{"compound": "TiO2", "space_group": "P6422", "method": "r2SCANh", "computed smallest direct gap [eV]": 4.811, "measured": "TiO2 (anatase, I41/amd): smallest direct gap = 3.5 eV"}
{"compound": "Sb2Se2Te", "system": "sheet, +3% biaxial strain in its plane", "method": "PBE", "computed smallest direct gap [eV]": 0.981}
{"compound": "TiMo3S6Se2", "system": "sheet, +3% biaxial strain in its plane", "method": "HSE06", "remark": "doubtful: the step to a band edge, which was taken from another method's bands, may not hold here", "computed smallest direct gap [eV]": 0.577}
{"compound": "HgMgSe2", "space_group": "Pm", "system": "biaxially strained by +1% in the (001) plane, cell otherwise fixed", "method": "HSE06@PBE", "computed smallest direct gap [eV]": 1.298}